| Compound | Symmetry | Theory | Result |
|---|---|---|---|
| orthorhombic Ga2AmSe4 | Cccm, no. 66 | HSE06 hybrid DFT | theoretical min. direct gap 1.24 eV |
| Sr2V2O7 | P-1 | HSE06 hybrid DFT | theoretical min. direct gap 4.55 eV; theoretical electronic band gap Eg with SOC included 4.52 eV |